Tl2TiF6 (space group P-3m1), (11-20) surface, 8.8 Å film | GGA-PBEsol | E_surf: 0.16 J m-2
PdCoSi2 (100) (space group P2_1), 9.3 Å thin film | MACE-MPA-0 (machine-learned potential) | E_surf: 1.11 J m-2